Calculated properties

formula & space group & case & functional & remark & result \\
\hline
AlInN$_{5}$Sc$_{3}$ & Imm2 & -0.75% biaxial strain in the (001) plane & DFT (PBE) & - & theoretical min. direct gap 1.099 eV \\
K2CaC2O6 & R-3m & -3% biaxial strain in the (10-10) plane, other dimensions held & PBE0@PBE & - & theoretical min. direct gap 7.492 eV \\
Co$_{2}$GeNi$_{2}$Si & P3m1 & - & DFT (PBE) & - & average DOS within approximately ±0.2 eV of the Fermi level 0.759 states/eV per atom; maximum local spin moment 0.000 μB \\
BaO$_{6}$PbSn$_{2}$ & P4/mmm & -2% uniaxial strain along [110] & DFT (PBE) & - & unit-cell parameter a 4.129 Å; lattice parameter c 8.350 Å; calculated density 7.911 g cm⁻³; average distance from each atom to its closest neighbor 2.232 Å; shortest bond length from Sn to its first coordination sphere 2.064 Å; longest center-to-vertex distance in the Sn coordination polyhedron 2.111 Å \\
FH$_{3}$HgMg & Amm2 & - & DFT (PBEsol) & - & mean atomic volume 12 Å³/atom \\
GeSe$_{6}$SiSn & P2 & -0.8% biaxial strain in the (100) plane & DFT (PBEsol) & - & mean atomic volume 35 Å³/atom \\
GeO$_{8}$SiSn$_{2}$ & Imm2 & - & DFT (PBE) & doubtful: it includes the strain energy of another functional's geometry & formation energy from the elements -1.6 eV/atom \\
In2AlNAs2 & P3m1 & - & MACE-MPA-0 (machine-learned potential) & - & elastic stiffness c44 21.78 GPa \\
marcasite-type RuP2 & Pnnm & - & CHGNet 0.3.0 (machine-learned potential) & without LO-TO splitting & highest optical phonon frequency at Γ 302 cm⁻¹ \\
CLi$_{2}$Mg$_{2}$S & P4mm & - & HSE06@PBE & - & theoretical band-gap energy 1.9 eV \\
KScZr2O6 & Amm2 & - & r2SCAN meta-GGA & doubtful: it includes the strain energy of another functional's geometry & formation energy from the elements -3.3 eV/atom \\
GeSnTe$_{2}$ & - & atomically thin sheet & rev-vdW-DF2 & - & formation energy from the elements -0.1 eV/atom \\